| Compound | Space group | Case | Method | Remark | Result | expt. |
|---|---|---|---|---|---|---|
| In5AlAs6 | Pm | neutral As interstitial, 24-atom cell | DFT (r2SCAN) | - | maximum host-atom displacement Δr<sub>max</sub> 0.734 Å | - |
| Ca<sub>2</sub>AgGa<sub>3</sub>Ge<sub>4</sub> | P-4m2 | copper incorporated on the silver sublattice (Cu<sub>Ag</sub>), 16.7% Cu-doped | DFT-PBEsol | doubtful: the cells may differ in a second way, such as a distortion that only some of them made, so their differences needn't come from the stated change | lattice parameter c 9.989 Å; mean dopant–neighbour distance over the 4 closest atoms 2.453 Å; relative change in volume per atom -0.741 % | - |
| Ti<sub>6</sub>Sn<sub>2</sub>O(111) surface | Fm-3m | film 4.8 angstroms in thickness | DFT-PBEsol | - | density of states within about 0.2 eV of the Fermi energy 1.380 states/eV per atom | - |
| Zr2InGa2 | P4/mbm | neutral Zr interstitial, 30-atom cell, from the pure elements | r2SCAN+SOC | doubtful: it includes the strain energy of another functional's geometry | defect formation energy 0.45 eV | - |
| Mo4S5SeTe2 | Pm | - | DFT (LDA) | - | computed widest DOS gap near the Fermi level E<sub>F</sub> 0.482 eV; computed ε(lowest unoccupied) − ε(highest occupied) 0.482 eV | - |
| chalcopyrite cadmium germanium diarsenide | - | - | PET-MAD-S 1.6 (machine-learned potential) | - | formation enthalpy -0.15 eV atom⁻¹ | formation enthalpy = -64.8 kJ/mol, or -0.168 eV/atom |
| YRh2B2C | I4/mmm | (100) surface, 5.6 Å film | DFT (r2SCAN) | - | mean distance to the closest neighbouring atom 1.883 Å; z<sub>max</sub> − z<sub>min</sub> of the slab's atomic positions 3.775 Å; min. internuclear distance 1.455 Å | - |
| Mg5HfAg4 | P4/mmm | (110) surface, 4.5 Å film | PET-OMAD-S (machine-learned potential) | - | surface energy 1.01 J m⁻² | - |